{"formula": "bare Cu(100)", "case": "reaction Ru(tmm)(CO)3 → C7H5O3Ru* + H* (by C-H scission; Ru(tmm)(CO)3 = tricarbonyl(trimethylenemethane)ruthenium), 1.01 nm² cell", "xc": "rev-vdW-DF2//r2SCAN+rVV10", "remark": "r2SCAN+rVV10 missed its lab check on barriers", "apparent activation energy relative to the separated reactants [eV]": 0.33}
{"formula": "clean (110) surface of tungsten", "case": "reaction ZrCp(NMe2)3 → Zr(C5H5)(NMe2)2* + NMe2* (ZrCp(NMe2)3 = (cyclopentadienyl)tris(dimethylamido)zirconium) at a full inhibitor layer of (dimethylamino)trimethylsilane (bound by SiMe3(NMe2) → SiC5H14N* + ½ H2; 2.0 per nm²), 1.48 nm² surface unit cell", "xc": "optB88-vdW//r2SCAN+rVV10", "remark": "not checked against measurements; an unconfirmed saddle; the inhibitors move aside, over an unknown barrier", "apparent activation energy relative to the separated reactants [eV]": 1.95, "activation barrier from the adsorbed state [eV]": 2.94, "ETS(inhibited) − ETS(uninhibited), each at its best site [eV]": 4.50}
{"formula": "amorphous Si3N4 with surface densities of 4.3 NH2 and 4.3 NH per nm²", "case": "reaction N-H* + Hf(NMe2)4 → N-Hf(NMe2)3* + HNMe2 (Hf(NMe2)4 = tetrakis(dimethylamido)hafnium) at a full inhibitor layer of (3-aminopropyl)triethoxysilane (bound by APTES → SiC9H22NO3* + H*; 1.7 per nm²), 1.16 nm² surface unit cell", "xc": "HSE06-D3(BJ)//r2SCAN+rVV10", "remark": "not checked against measurements; an unconfirmed saddle; its edge-sharing tetrahedra may be unusually reactive; one patch of a glass that a learned potential made; the reference layer relaxed to a lower form; the slab has a lower form", "apparent activation energy relative to the separated reactants [eV]": 0.00, "activation barrier from the adsorbed state [eV]": 0.85, "ETS(inhibited) − ETS(uninhibited), each at its best site [eV]": 0.93}
{"formula": "clean (10-10) surface of ruthenium", "case": "reaction MoOCl4 → MoCl4* + O*, 0.92 nm² surface unit cell", "xc": "r2SCAN+rVV10", "remark": "this method missed its lab check on barriers; a higher saddle may lie on the way; r2SCAN+rVV10's magnetism here may be an artefact", "apparent activation energy relative to the separated reactants [eV]": -5.82}
{"formula": "clean (0001) surface of cobalt", "case": "reaction [C4H10O3P]* + Ru(tmm)(CO)3 → [C4H10O3P]Ru(tmm)(CO)2* + CO (Ru(tmm)(CO)3 = tricarbonyl(trimethylenemethane)ruthenium) at a full inhibitor layer of butylphosphonic acid (bound by BuPO3H2 → PC4H10O3* + ½ H2; 5.4 per nm²), 1.47 nm² surface unit cell", "xc": "optB88-vdW//r2SCAN+rVV10", "remark": "not checked against measurements; a structure isn't fully relaxed; from a constrained structure, not a true saddle", "apparent activation energy relative to the separated reactants [eV]": 6.38, "activation barrier from the adsorbed state [eV]": 6.83}
{"formula": "wurtzite-type CoO(0001) surface with a bridging OH coverage of 5.7 nm⁻² (model of the native oxide of Co)", "case": "reaction O-H* + Hf(NMe2)4 → O-Hf(NMe2)3* + HNMe2 (Hf(NMe2)4 = tetrakis(dimethylamido)hafnium) at a full inhibitor layer of 3-hexyne (bound by hexyne + H* → C6H11*; 2.8 per nm²), 1.40 nm² surface unit cell", "xc": "HSE06-D3(BJ)//r2SCAN+rVV10", "remark": "not checked against measurements; from a constrained structure, not a true saddle", "apparent activation energy relative to the separated reactants [eV]": 3.76, "activation barrier from the adsorbed state [eV]": 4.36}
{"formula": "native oxide of tungsten, modeled as amorphous WO3 with 4.1 OH per nm²", "case": "reaction [C4H9O3P]H* + Ru(EtCp)2 → [C4H9O3P]Ru(EtCp)* + EtCpH (Ru(EtCp)2 = bis(ethylcyclopentadienyl)ruthenium) at a full inhibitor layer of butylphosphonic acid (bound by BuPO3H2 + OH* → PC4H10O3* + H2O; 1.4 per nm²), 1.46 nm² surface unit cell", "xc": "r2SCAN+rVV10", "remark": "not checked against measurements; an electron may have moved between the precursor and the surface; may be too low, as electrons probably enter the slab's coarsely sampled conduction band; one patch of a glass that a learned potential made", "apparent activation energy relative to the separated reactants [eV]": 1.55}
{"formula": "pristine (100) surface of TiN", "case": "reaction Ru(tmm)(CO)3 → Ru(tmm)(CO)2* + CO* (Ru(tmm)(CO)3 = tricarbonyl(trimethylenemethane)ruthenium) at a full inhibitor layer of acetone (bound by acetone → C3H5O* + ½ H2; 3.4 per nm²), 1.78 nm² surface unit cell", "xc": "r2SCAN+rVV10", "remark": "not checked against measurements; from a constrained structure, not a true saddle", "apparent activation energy relative to the separated reactants [eV]": 0.91, "ETS(inhibited) − ETS(uninhibited), each at its best site [eV]": 1.68}
{"formula": "rutile SnO2(110) terminated by 4.7 terminal and 4.7 bridging OH groups per nm²", "case": "reaction O-H* + RuCp2 → O-Ru(C5H5)* + CpH (RuCp2 = bis(cyclopentadienyl)ruthenium), 1.29 nm² surface unit cell", "xc": "HSE06-D3(BJ)//r2SCAN+rVV10", "remark": "r2SCAN+rVV10 missed its lab check on barriers; other bonds change too; sensitive to the slab's thickness", "apparent activation energy relative to the separated reactants [eV]": 1.16}
{"formula": "hydroxylated hexagonal La2O3(0001), with 10.0 OH per nm²", "case": "reaction HfCl4 → HfCl3* + Cl* at a full inhibitor layer of butanethiol (bound by BuSH + OH* → C4H9S* + H2O; 5.8 per nm²), less one molecule per cell,, 1.20 nm² cell", "xc": "ωB97M-V//r2SCAN+rVV10", "remark": "not checked against measurements; other bonds change too; the inhibitors move aside, over an unknown barrier; the slab has a lower form; the surface has many forms, and lower ones may exist; the top may be a constrained point on the way into the layer", "apparent activation energy relative to the separated reactants [eV]": -0.40, "ETS(inhibited) − ETS(uninhibited), each at its best site [eV]": 2.88}
{"formula": "amine-functionalized monoclinic HfO2(001) bearing 3.8 bridging NH2 and 3.8 bridging OH groups per square nanometer", "case": "reaction [C6H6N]* + MoO2Cl2 → Cl* + [C6H6N]MoO2Cl at a full inhibitor layer of aniline (bound by aniline + NH2* → C6H6N* + NH3; 3.8 per nm²), 1.06 nm² surface unit cell", "xc": "r2SCAN+rVV10", "remark": "not checked against measurements; an unconfirmed saddle; the slab has a lower form", "apparent activation energy relative to the separated reactants [eV]": 0.39, "activation barrier from the adsorbed state [eV]": 1.00}
{"formula": "amorphous Al2O3 with 7.2×10¹⁴ OH/cm²", "case": "reaction O-[C3H9Si]* + WOCl4 → O-WOCl3* + [C3H9Si]Cl at a full inhibitor layer of (dimethylamino)trimethylsilane (bound by SiMe3(NMe2) + H* → SiC3H9* + C2H7N; 2.7 per nm²), less one molecule per cell,, 1.11 nm² surface unit cell", "xc": "optB88-vdW//r2SCAN+rVV10", "remark": "not checked against measurements; one patch of a glass that a learned potential made; the slab has a lower form", "apparent activation energy relative to the separated reactants [eV]": -0.12, "activation barrier from the adsorbed state [eV]": 1.32, "adsorbed-product state energy with respect to the isolated reactants [eV]": -1.49, "ΔEr for non-interacting reactants going to non-interacting products [eV]": -0.74}